Within r2SCAN+rVV10, the (100) surface of MgTe (P42/mnm) (ending in Mg over Te, from the bulk band edges) is found to have an IP of 6.40 eV.
A (101)-oriented surface of Cu5CsSe3 (#51) (outermost layer Cu, subsurface Se, from the bulk band edges) was studied in HSE06 hybrid DFT, where its IP equals 4.17 eV.
Within r2SCAN+rVV10, the (110) surface of BaGeSiS4 (P21/m) (ending in S over S and BaGe, from the bulk band edges) is found to have an IP of 5.96 eV.
Within r2SCAN+rVV10, a (110)-oriented surface of stannite HgCu2SiTe4 (#121) (outermost layer a half layer of Cu, subsurface Te, from the bulk band edges) is found to have an IP of 4.98 eV.
Within r2SCAN meta-GGA, a (02-21)-oriented surface of RhSr4O6 (#167) (outermost layer O, subsurface Sr2O (out of Sr2O2) and O, from the bulk band edges) is found to have an IP of 3.07 eV.
A (001)-oriented surface of V4Al2O9 (#15) (outermost layer V, subsurface 3 O, from the bulk band edges) was studied in r2SCAN+U, where its IP equals 4.05 eV.
The (102) surface of CdSiN2 (I-42d) (ending in N over Cd2Si2N2, from the bulk band edges) was studied in r2SCAN meta-GGA, where its IP equals 6.04 eV.
A (10-12)-oriented surface of PbRbIO6 (#182) (outermost layer O, subsurface O and 2 O, from the bulk band edges) was studied in HSE06 hybrid DFT, where its IP equals 8.41 eV.
Within r2SCAN meta-GGA, a (10-12)-oriented surface of MoScBiO6 (#163) (outermost layer 2 O, subsurface O, from the bulk band edges) is found to have an IP of 6.31 eV.
A (110)-oriented surface of double perovskite TaInBa2O6 (outermost layer 2 O, subsurface Ba2InTaO2, from the bulk band edges) was studied in r2SCAN meta-GGA, where its IP equals 6.34 eV.
Within HSE06 hybrid DFT, a (110)-oriented surface of WY3O7 (#20) (outermost layer a half layer of O, subsurface 3 O, from the bulk band edges) is found to have an IP of 4.66 eV.
The (110) surface of cubic perovskite CsHgF3 (Pm-3m) (ending in half a plane of F over CsHgF, from the bulk band edges) was studied in HSE06 hybrid DFT, where its IP equals 7.67 eV.
Within r2SCAN+rVV10, a (11-1)-oriented surface of HgCu2SiTe3Se (#8) (outermost layer a half layer of Hg, subsurface Te, from the bulk band edges) is found to have an IP of 4.45 eV.
Within r2SCAN meta-GGA, the (001) surface of YCuS2 (P212121) (ending in S over YCu, from the bulk band edges) is found to have an IP of 5.54 eV.
A (010)-oriented surface of LiB13C2 (#74) (outermost layer a half layer of LiB, subsurface B, from the bulk band edges) was studied in HSE06 hybrid DFT, where its IP equals 5.53 eV.
A (110)-oriented surface of AlInAg2Se4 (#82) (outermost layer Se, subsurface AgIn, from the bulk band edges) was studied in r2SCAN+rVV10, where its IP equals 5.81 eV.
A (010)-oriented surface of InZnAgSe3 (#8) (outermost layer InZnAgSe3, subsurface InZnAgSe3, from the bulk band edges) was studied in r2SCAN+rVV10, where its IP equals 5.28 eV.
Within HSE06 hybrid DFT, the (111) surface of LuCu2O4 (C2/c) (ending in O over O and LuO, from the bulk band edges) is found to have an IP of 6.48 eV.
Within r2SCAN meta-GGA, the (001) surface of DyAgSe2 (P212121) (ending in Se over DyAg, Se and Se, from the bulk band edges) (remark: 4f levels left out) is found to have an IP of 6.03 eV.
A (0001)-oriented surface of A-type Dy2O3 (outermost layer O, subsurface Dy, from the bulk band edges) was studied in r2SCAN meta-GGA (remark: 4f levels left out), where its IP equals 6.47 eV.
A (110)-oriented surface of In2CuAgS4 (#82) (outermost layer CuInS2, subsurface S, from the bulk band edges) was studied in HSE06 hybrid DFT, where its IP equals 6.07 eV.
A (110)-oriented surface of GaAgGeSe4 (#82) (outermost layer Se, subsurface Ge, from the bulk band edges) was studied in r2SCAN+rVV10, where its IP equals 6.06 eV.
A (101)-oriented surface of AgBaTeF (#129) (outermost layer Te, subsurface AgF, from the bulk band edges) was studied in r2SCAN+rVV10, where its IP equals 4.82 eV.
A (21-30)-oriented surface of hexagonal InGdO3 (outermost layer In0.5O (out of InGdO3), subsurface a half layer of O, GdIn0.5O (out of GdInO), a half layer of O and InGdO3, from the bulk band edges) was studied in r2SCAN meta-GGA, where its IP equals 5.76 eV.